Formula	Case	Method	Remark	log10 k at 100 °C (high-pressure limit, k in cm³ molecule⁻¹ s⁻¹)	log10 k at 200 °C (high-pressure limit, k in cm³ molecule⁻¹ s⁻¹)	log10 k at 300 °C (high-pressure limit, k in cm³ molecule⁻¹ s⁻¹)	log10 k at 400 °C (high-pressure limit, k in cm³ molecule⁻¹ s⁻¹)
vapor-phase conversion of NbF5 and SiH(CH3)3 into NbHF4 and SiF(CH3)3 by exchange of ligands	-	transition-state theory with Eckart tunneling on PW6B95-D3(BJ)//ωB97X-D3(BJ)	not checked against measurements	-21.5	-20.0	-19.1	-18.4
gas-phase reaction Ru(cyclo[CHCHCHCHN])(EtCp) + Si(OH)4 → Ru(OSi(OH)3)(EtCp) + cyclo[CHCHCHCHNH]	second reactant: a molecular model of a silanol, in a model with no Si-H; surface modeled: silica	transition-state theory with Eckart tunneling on PW6B95-D3(BJ)//ωB97X-D3(BJ)	not checked against measurements	-28.3	-25.7	-24.0	-22.7
gas-phase reaction HfCp2Cl2 + SiF(OH)(OSiH3)2 → Hf(OSiF(OSiH3)2)CpCl2 + CpH	second reactant: a molecular model of a silanol beside a fluoride; surface modeled: silica	transition-state theory with Eckart tunneling on r2SCAN-D4//ωB97X-D3(BJ)	not checked against measurements	-21.6	-20.8	-20.2	-19.8
gas-phase reaction MoOF4 + SiH3OH → MoO(OSiH3)F3 + HF	second reactant: a molecular model of a lone silanol, in its smallest model; surface modeled: silica	transition-state theory with Eckart tunneling on ωB97M-V//ωB97X-D3(BJ)	not checked against measurements	-16.4	-16.0	-15.7	-15.4
gas-phase conversion of HfCl4 to Hf(CH3O)Cl3 via protonolysis by CH3OH with release of HCl	-	transition-state theory with Eckart tunneling on r2SCAN-D4//ωB97X-D3(BJ)	the same calculation in ωB97M-V missed its lab check on rates	-12.8	-13.0	-13.1	-13.1
Al(N(CH3)2)3 + SiH4 → Al(N(CH3)2)2(SiH3) + HN(CH3)2 (silylation, gas phase)	-	transition-state theory with Eckart tunneling on ωB97M-V//ωB97X-D3(BJ)	not checked against measurements	-27.7	-24.6	-22.4	-20.9
the gas-phase reaction Si(CH3)3(OCH3) + SiH(OSiH3)3 → Si(CH3)3(Si(OSiH3)3) + CH3OH	second reactant: a molecular model of a hydride; surface modeled: silica	transition-state theory with Eckart tunneling on PW6B95-D3(BJ)//ωB97X-D3(BJ)	not checked against measurements	-53.2	-45.3	-40.1	-36.4
the gas-phase reaction Al(CH3)3 + Si(NH2)4 → Al(CH3)2(NH2) + Si(CH3)(NH2)3	second reactant: a molecular model of an amino group; surface modeled: silicon nitride	transition-state theory with Eckart tunneling on PW6B95-D3(BJ)//ωB97X-D3(BJ)	not checked against measurements	-19.9	-19.0	-18.4	-17.9
gas-phase reaction HfCp2Cl2 + SiH(OSiH3)3 → Hf(Si(OSiH3)3)Cp2Cl + HCl	second reactant: a molecular model of a hydride; surface modeled: silica	transition-state theory with Eckart tunneling on r2SCAN-D4//ωB97X-D3(BJ)	not checked against measurements	-42.9	-37.4	-33.7	-31.1
the gas-phase reaction MoO2Br2 + B(OH)(OSiH3)2 → MoO(OB(OSiH3)2)(OH)Br2	second reactant: a molecular model of boron's hydroxyl; surface modeled: silica	transition-state theory with Eckart tunneling on r2SCAN-D4//ωB97X-D3(BJ)	not checked against measurements; part of the path wasn't followed, so the barrier may be higher	-25.7	-23.8	-22.5	-21.5
gas-phase conversion of TaBr5 to Ta(NH2NH)Br4 via protonolysis by N2H4 with release of HBr	-	transition-state theory with Eckart tunneling on PW6B95-D3(BJ)//ωB97X-D3(BJ)	the same calculation in ωB97M-V missed its lab check on rates; overstated, as the saddle lies below the reactants	-12.6	-13.2	-13.6	-13.8
the gas-phase ligand exchange RhCl(PF3)2 + Zn(C2H5)2 → Rh(C2H5)(PF3)2 + Zn(C2H5)Cl	-	transition-state theory with Eckart tunneling on PBE0-D3(BJ)//ωB97X-D3(BJ)	not checked against measurements; overstated, as the saddle lies below the reactants	-9.6	-10.0	-11.0	-11.8